1. SrYAgTe$_{3}$ (P2$_{1}$/m, no. 11): r²SCAN+rVV10 field gradient Vzz (Ag) 1.64 ×10²¹ V/m², field gradient's asymmetry (Ag) 0.24, field gradient Vzz (Sr) -2.21 ×10²¹ V/m², field gradient's asymmetry (Sr) 0.37, quadrupole coupling size (Sr) 16.3 MHz, highest NQR line (Sr) 2.68 MHz
2. Sr$_{2}$NpZrS$_{6}$ (P2$_{1}$/c, no. 14): r²SCAN+rVV10 field gradient Vzz (Sr) -3.43 ×10²¹ V/m², field gradient's asymmetry (Sr) 0.36, quadrupole coupling size (Sr) 25.3 MHz, highest NQR line (Sr) 4.17 MHz, field gradient Vzz (Zr) 2.06 ×10²¹ V/m², field gradient's asymmetry (Zr) 0.47
3. TbO(OH) (P2$_{1}$/m, no. 11): DFT (r2SCAN) field gradient Vzz (H) 4.52 ×10²¹ V/m², field gradient's asymmetry (H) 0.00, quadrupole coupling size (H) 0.312 MHz, highest NQR line (H) 0.234 MHz
4. KSnAs (P6$_{3}$mc, no. 186): r²SCAN+rVV10 field gradient Vzz (As) -7.85 ×10²¹ V/m², field gradient's asymmetry (As) 0.00, quadrupole coupling size (As) 59.1 MHz, highest NQR line (As) 29.5 MHz
5. Rb2CaH4 (I4/mmm): DFT (r2SCAN) field gradient Vzz (Rb) -1.21 ×10²¹ V/m², field gradient's asymmetry (Rb) 0.00, quadrupole coupling size (Rb) 3.91 MHz, highest NQR line (Rb) 1.96 MHz, field gradient Vzz (Ca) -0.127 ×10²¹ V/m², field gradient's asymmetry (Ca) 0.00
6. Na$_{3}$H$_{2}$At (I4/mmm, no. 139): DFT (r2SCAN) field gradient Vzz (H) -0.02 ×10²¹ V/m², field gradient's asymmetry (H) 0.06, quadrupole coupling size (H) 0.0014 MHz, highest NQR line (H) 0.001 MHz, field gradient Vzz (At) -7.70 ×10²¹ V/m², field gradient's asymmetry (At) 0.01
7. Sr2Cu2AsP (P-6m2): DFT (r2SCAN) field gradient Vzz (Sr) -2.32 ×10²¹ V/m², field gradient's asymmetry (Sr) 0.00, quadrupole coupling size (Sr) 17.1 MHz, highest NQR line (Sr) 2.85 MHz, field gradient Vzz (As) -2.24 ×10²¹ V/m², field gradient's asymmetry (As) 0.00
8. Ag3Mg2(PO4)3 (C2/c): DFT (r2SCAN) field gradient Vzz (Mg) -0.86 ×10²¹ V/m², field gradient's asymmetry (Mg) 0.24, quadrupole coupling size (Mg) 4.14 MHz, highest NQR line (Mg) 1.23 MHz
9. Cs$_{2}$ThPu$_{3}$O$_{12}$ (R$\bar{3}$, no. 148): r²SCAN+U field gradient Vzz (Cs) -0.91 ×10²¹ V/m², field gradient's asymmetry (Cs) 0.00, quadrupole coupling size (Cs) 0.075 MHz, highest NQR line (Cs) 0.016 MHz, field gradient Vzz (Th) 2.41 ×10²¹ V/m², field gradient's asymmetry (Th) 0.00
10. ordered Ba$_{1.5}$Ca$_{0.5}$Ge (Ibam, no. 72): DFT (r2SCAN) field gradient Vzz (Ca) -0.69 ×10²¹ V/m², field gradient's asymmetry (Ca) 0.08, quadrupole coupling size (Ca) 0.681 MHz, highest NQR line (Ca) 0.146 MHz, field gradient Vzz (Ge) 2.08 ×10²¹ V/m², field gradient's asymmetry (Ge) 0.47
11. Fe(NH$_{3}$)$_{2}$C$_{2}$O$_{4}$ (C2/c, no. 15): r²SCAN+U+rVV10 field gradient Vzz (Fe) 19.6 ×10²¹ V/m², field gradient's asymmetry (Fe) 0.30, field gradient Vzz (C) 3.62 ×10²¹ V/m², field gradient's asymmetry (C) 0.28, field gradient Vzz (N) -5.69 ×10²¹ V/m², field gradient's asymmetry (N) 0.10
12. LaGaF$_{6}$ (Fm$\bar{3}$m, no. 225): DFT (r2SCAN) field gradient Vzz (La) 0.00 ×10²¹ V/m², field gradient Vzz (Ga) 0.00 ×10²¹ V/m², field gradient Vzz (F) 9.64 ×10²¹ V/m², field gradient's asymmetry (F) 0.00
13. CoS$_{2}$O$_{6}$F$_{2}$ (P$\bar{3}$, no. 147): r²SCAN+U+rVV10 field gradient Vzz (Co) 9.55 ×10²¹ V/m², field gradient's asymmetry (Co) 0.00, quadrupole coupling size (Co) 97.0 MHz, highest NQR line (Co) 20.8 MHz, field gradient Vzz (S) 7.99 ×10²¹ V/m², field gradient's asymmetry (S) 0.00
14. KNaHg2Br6 (R-3): r²SCAN+rVV10 field gradient Vzz (K) 0.38 ×10²¹ V/m², field gradient's asymmetry (K) 0.00, quadrupole coupling size (K) 0.556 MHz, highest NQR line (K) 0.278 MHz, field gradient Vzz (Na) 0.103 ×10²¹ V/m², field gradient's asymmetry (Na) 0.00
15. ThCoBN (P4/nmm, no. 129): DFT (r2SCAN) field gradient Vzz (Th) -9.51 ×10²¹ V/m², field gradient's asymmetry (Th) 0.00, quadrupole coupling size (Th) 715 MHz, highest NQR line (Th) 215 MHz, field gradient Vzz (Co) 0.35 ×10²¹ V/m², field gradient's asymmetry (Co) 0.00
16. Sr$_{2}$TaWO$_{6}$ (Fm$\bar{3}$m, no. 225): r²SCAN+U field gradient Vzz (Sr) -0.022 ×10²¹ V/m², field gradient's asymmetry (Sr) 0.00, quadrupole coupling size (Sr) 0.159 MHz, highest NQR line (Sr) 0.027 MHz, field gradient Vzz (W) -0.41 ×10²¹ V/m², field gradient's asymmetry (W) 0.00
17. C$_{17}$H$_{13}$BrClNO (P$\bar{1}$, no. 2): r²SCAN+rVV10 field gradient Vzz (Cl) 34.8 ×10²¹ V/m², field gradient's asymmetry (Cl) 0.07, quadrupole coupling size (Cl) 68.7 MHz, highest NQR line (Cl) 34.4 MHz
18. GaSnCl$_{3}$ (R$\bar{3}$, no. 148): r²SCAN+rVV10 field gradient Vzz (Ga) -1.86 ×10²¹ V/m², field gradient's asymmetry (Ga) 0.00, quadrupole coupling size (Ga) 7.71 MHz, highest NQR line (Ga) 3.85 MHz, field gradient Vzz (Sn) -14.0 ×10²¹ V/m², field gradient's asymmetry (Sn) 0.00
19. NiIrPt$_{6}$ (I4/mmm, no. 139): DFT (r2SCAN) field gradient Vzz (Ni) 0.95 ×10²¹ V/m², field gradient's asymmetry (Ni) 0.00, quadrupole coupling size (Ni) 3.74 MHz, highest NQR line (Ni) 1.87 MHz
20. AgBi$_{2}$PdO$_{6}$ (R3, no. 146): DFT (r2SCAN) field gradient Vzz (Ag) 2.69 ×10²¹ V/m², field gradient's asymmetry (Ag) 0.00
21. MnIrPdAl (I$\bar{4}$m2, no. 119): DFT (r2SCAN) field gradient Vzz (Mn) -0.75 ×10²¹ V/m², field gradient's asymmetry (Mn) 0.00, quadrupole coupling size (Mn) 5.96 MHz, highest NQR line (Mn) 1.79 MHz, field gradient Vzz (Pd) 4.24 ×10²¹ V/m², field gradient's asymmetry (Pd) 0.00
22. LaCuNb2O7Cl (Pbam): r²SCAN+U field gradient Vzz (Cl) -15.3 ×10²¹ V/m², field gradient's asymmetry (Cl) 0.49, quadrupole coupling size (Cl) 30.3 MHz, highest NQR line (Cl) 15.7 MHz
23. MnRu5Ga6 (Immm): DFT (r2SCAN) field gradient Vzz (Mn) 2.74 ×10²¹ V/m², field gradient's asymmetry (Mn) 0.88, quadrupole coupling size (Mn) 21.9 MHz, highest NQR line (Mn) 5.90 MHz
24. FrEuBi (P4/nmm): r²SCAN+rVV10 field gradient Vzz (Bi) 11.8 ×10²¹ V/m², field gradient's asymmetry (Bi) 0.09, quadrupole coupling size (Bi) 120 MHz, highest NQR line (Bi) 20.0 MHz
25. LiAcOBr$_{2}$ (P4/nmm, no. 129): DFT (r2SCAN) field gradient Vzz (O) 0.46 ×10²¹ V/m², field gradient's asymmetry (O) 0.00, quadrupole coupling size (O) 0.283 MHz, highest NQR line (O) 0.085 MHz
26. LiPbCrO$_{4}$ (Imma, no. 74): r²SCAN+U field gradient Vzz (Li) 0.054 ×10²¹ V/m², field gradient's asymmetry (Li) 0.91, quadrupole coupling size (Li) 0.052 MHz, highest NQR line (Li) 0.029 MHz, field gradient Vzz (Pb) -21.1 ×10²¹ V/m², field gradient's asymmetry (Pb) 0.23
27. Mo$_{12}$AlGe$_{3}$ (Pmmm, no. 47): DFT (r2SCAN) field gradient Vzz (Al) -0.02 ×10²¹ V/m²
28. Ca$_{5}$Sn$_{3}$F (I4/mcm, no. 140): DFT (r2SCAN) field gradient Vzz (F) 0.60 ×10²¹ V/m², field gradient's asymmetry (F) 0.00
29. C$_{14}$H$_{13}$AgClN$_{5}$O$_{4}$ (P2$_{1}$/m, no. 11): r²SCAN+rVV10 field gradient Vzz (Ag) -23.6 ×10²¹ V/m², field gradient's asymmetry (Ag) 0.40, field gradient Vzz (Cl) -0.35 ×10²¹ V/m², field gradient's asymmetry (Cl) 0.42, quadrupole coupling size (Cl) 0.698 MHz, highest NQR line (Cl) 0.359 MHz
30. CoTi$_{2}$O$_{5}$ (C2/c, no. 15): r²SCAN+U field gradient Vzz (Co) -8.98 ×10²¹ V/m², field gradient's asymmetry (Co) 0.90, quadrupole coupling size (Co) 91.2 MHz, highest NQR line (Co) 17.8 MHz, field gradient Vzz (Ti) 1.43 ×10²¹ V/m², field gradient's asymmetry (Ti) 0.64
31. CaRh$_{2}$P$_{2}$ (P3$_{2}$21, no. 154): DFT (r2SCAN) field gradient Vzz (Ca) -1.70 ×10²¹ V/m², field gradient's asymmetry (Ca) 0.42, quadrupole coupling size (Ca) 1.68 MHz, highest NQR line (Ca) 0.354 MHz, field gradient Vzz (P) -3.03 ×10²¹ V/m², field gradient's asymmetry (P) 0.46
32. Y$_{4}$SiSbSe$_{2}$ (P2/m, no. 10): r²SCAN+rVV10 field gradient Vzz (Si) 0.30 ×10²¹ V/m², field gradient's asymmetry (Si) 0.03, field gradient Vzz (Sb) 2.02 ×10²¹ V/m², field gradient's asymmetry (Sb) 0.49, quadrupole coupling size (Sb) 26.5 MHz, highest NQR line (Sb) 7.63 MHz